DFT results

| Crystal | Symmetry | System | Functional | Result | measured |
|---|---|---|---|---|---|
| CsRbMg2P2 | P4/nmm | - | r²SCAN | density 3.25 g/cm³; energy above competing phases 0 meV/atom; cohesive energy 2.72 eV/atom | - |
| beta-GaS | No. 194 | - | rev-vdW-DF2 | density 3.85 g/cm³; energy above competing phases -91 meV/atom | density 3.86 g/cm³ (hexagonal (lamellar)) |
| rhombohedral Cs2Au | No. 166 | - | r2SCAN+rVV10 | density 3.97 g/cm³; cohesive energy 1.96 eV/atom; states at Fermi level 0.731 per eV per atom | - |
| cubic Cu3Ga5As2S6 | No. 217 | no spin | r²SCAN | density 4.66 g/cm³; cohesive energy 3.71 eV/atom | - |
| tetragonal CeRu2P2 | No. 139 | - | r²SCAN | density 8.31 g/cm³; energy above competing phases -22 meV/atom; cohesive energy 5.78 eV/atom; states at Fermi level 0.61 per eV per atom | - |
| monoclinic BaRh2Bi2 | No. 11 | - | r2SCAN+rVV10 | density 10.23 g/cm³; energy above competing phases 16 meV/atom; cohesive energy 4.32 eV/atom; states at Fermi level 0.55 per eV per atom | - |
| YCu3Ga2Rh2O12 | Pn-3 | - | r²SCAN | density 6.87 g/cm³; energy above competing phases 38 meV/atom; cohesive energy 4.84 eV/atom | - |
| tetragonal K2TiGeO5 | No. 129 | - | r²SCAN | density 3.45 g/cm³; energy above competing phases 41 meV/atom; cohesive energy 5.10 eV/atom | - |